Simulation summary

compound & symmetry & system & theory & remark & result \\
\hline
HO₂⁻(aq) oxidation of the Si–C bond of the SiC or SiCO cluster model SiF₃–CH₂SiH₃ & - & 3 more waters included explicitly, 1 mol dm⁻³ etchant, oxidation proceeds stepwise & DLPNO-CCSD(T)/CBS//B3LYP-D4 plus ωB97M-V/SMD solvation & this method missed its lab check; the change with temperature is unreliable & decadic logarithm of the Eyring–Polanyi rate per bond in s⁻¹ at 80 °C with etchant at 1 mol dm⁻³ -6.5 \\
non-crystalline In–Ga–Zn oxide with [In]:[Ga]:[Zn] = 1:2:1 & - & In atom (with a share of the trapped electrons; neighbours O at 2.17, 2.26, 2.27 and 2.43 Å; nearest metal Zn at 2.80 Å; 1.64 Å from the defect) at an O vacancy (charge 0; the missing O was bonded to 1 In and 2 Zn; nearest metals Zn at 1.6 Å, In at 1.6 Å, Zn at 1.9 Å, Ga at 3.4 Å and Ga at 3.6 Å) & r2SCAN ΔSCF & not checked against measurements; a learned potential made the glass & E_B(In 3d) − ⟨E_B(In 3d, defect-free film)⟩ -0.21 eV \\
rock salt AlN with In on 12.5% of the cation sites and Gd on 12.5% of the cation sites & - & stress-free, one quasi-random Al36In6Gd6N48 cell & DFT (LDA) & not checked against measurements & unit-cell parameter a 4.256 Å \\
gas-phase dissociation Pt(OH)(dmap)⁻ → Pt(OH)⁻ + dmap & - & dmap: 1-dimethylamino-2-propoxo & ωB97M-V//ωB97X-D3(BJ) & not checked against measurements & dissociation energy at 0 K 3.46 eV \\
isolated C atom on suspended pristine monolayer h-BN & - & at the penetration transition state & r2SCAN+rVV10 & bonds of the sheet break open & distance along the surface normal from the sheet mid-plane 1.15 Å; C Bader charge -0.30 e; on-site magnetic moment of C within the PAW radius 0.06 μB; closest C···N contact distance between guest and sheet 1.32 Å; closest C···B contact distance between guest and sheet 1.54 Å; maximum displacement d_max of any atom in the sheet 1.58 Å \\
bare Mo(110) & - & band of the antisymmetric C-H stretch of CH3 bonded to three Mo (the lower in wavenumber of 2 such; one mode per cell) at the reacting site before the step Me* + H* → CH4 (earlier: CH4 dissociates at a bond to H), 1.1 nm² cell & rev-vdW-DF2 & not checked against measurements & out-of-plane IR intensity per cell 0.0 km/mol \\
S in place of one Si atom 3.3 Å below the Ni/Si-terminated NiSi(010) surface & - & axes b < a < c & rev-vdW-DF2 & - & S height above the topmost atoms of the clean surface -3.30 Å; S displacement from the ideal lattice site 0.07 Å; shortest S–Ni distance 2.21 Å; S Bader charge -0.54 e; max. host atom displacement 0.09 Å \\
Si & Fd3̄m & Te_Si at a 60-degree perfect dislocation, Burgers vector 1/2⟨110⟩, line along ⟨110⟩, glide plane (111), core structure: glide set, with a 5/7 ring and its core atoms paired along the line, one defect per 15.4 Å of line & DFT-r2SCAN & this method missed its lab check & dislocation binding energy of the defect with charge +2, positive if attractive 0.55 eV; dislocation binding energy of the defect with charge +1, positive if attractive 0.99 eV; dislocation binding energy of the defect with charge 0, positive if attractive 1.29 eV \\
bare C54-TiSi2(001) & - & Cl atom (bonded to W) of intact adsorbed WCl5, coverage 0.64 per nm² & r2SCAN ΔSCF on r2SCAN+rVV10 geometries & not checked against measurements; the thin slab distorts; the surface is metastable, as it has a lower form; at best metastable, as a reacted form is lower; a charge-transfer final state, so the main line may lie higher & Cl 2p3/2 binding energy shift relative to Cl bonded to H in gas-phase HCl (work function of the adsorbate-free surface added) -6.28 eV; Cl 2p3/2 BE shift due to final-state effects, referenced to Cl bound to H in HCl vapor (WF of the adsorbate-free surface added to the BE) -3.57 eV \\
first intermediate in the aqueous cleavage of the Ge-Ge bond of Ge(OGeH3)3-GeH3 (a cluster model of germanium under its native oxide) by F⁻ & - & 3 further explicit waters, etchant at 1 mol/L, associative path; at this point: adduct & B3LYP-D4/C-PCM & - & length of the Ge–Ge bond to the leaving group 2.432 Å; new-bond length d(Ge–F) 1.987 Å; bond angle between the newly attached and departing groups 86 degrees \\
added Sn atom in a-Si:H (H content 10 at.%) & - & q = +2, ensemble mean over amorphous models, lowest-energy site in each & DFT-r2SCAN & a learned potential made the glass & total spin magnetic moment 0.0 μB \\
alpha-Al₂O₃ & - & nearest-neighbor N_O–V_O pair, total spin moment of 1 μB in the 0 charge state and 0 μB in the -1 charge state & HISS + one-dimensional multiphonon theory with HSE06 coupling & such values missed their lab check badly, and real capture can be far faster & direct multiphonon electron capture cross-section at room temperature, charge state 0 4e-21 cm² \\
interstitial Zr in amorphous Cu₅₀Ta₅₀ & - & relaxation started from the biggest holes in the network, averaged over sites & PBEsol on r2SCAN geometries & not checked against measurements; a learned potential made the glass; other atoms move most in some hops & solution energy at the transition state of the lowest-barrier hop (bulk Zr reference) 1.91 eV \\
cyclo[C(CH₃)CH₂CH₂CH₂CH]* on D0₂₃-ZrAl₃(110), Al termination & - & - & optB88-vdW//rev-vdW-DF2 & the same calculation in rev-vdW-DF2 missed its lab check & adsorbate binding energy (negative = attractive) -0.98 eV; formation energy relative to CH₄(g) and H₂(g) 4.26 eV \\
ordered Hf₀.₅Zr₀.₅O₂ & Pc & S_O, polar orthorhombic phase, Hf and Zr in alternate (001) planes, charge +2, at a 3-fold site of O, C1 symmetry, atom: the defect's S, with 1 O, 2 Hf and 2 Zr as neighbours & DFT-r2SCAN & - & largest wavenumber from the one-atom partial Hessian (rest of the lattice frozen) 516 cm⁻¹; ν̃_E (intermediate-stiffness axis, all other atoms fixed) 407 cm⁻¹; single-atom vibrational frequency in the softest direction with all other atoms frozen 308 cm⁻¹ \\
zinc-blende GaP & F-43m & interstitial P, net spin 1 μB at charge 0 and 0 μB at charge -1 & DD-r2SCAN & such values missed their lab check & structural relaxation energy of the q = 0 state from the atomic positions of the q = -1 state 0.30 eV; dimensionless Huang–Rhys coupling constant S for the defect relaxing in charge state 0 from its charge -1 geometry 23; effective phonon frequency ħΩ for charge state 0 in the 0/-1 configuration coordinate diagram 12 meV; structural relaxation energy of the q = -1 state from the atomic positions of the q = 0 state 0.30 eV; dimensionless Huang–Rhys coupling constant S for the defect relaxing in charge state -1 from its charge 0 geometry 17; effective phonon frequency ħΩ for charge state -1 in the 0/-1 configuration coordinate diagram 17 meV \\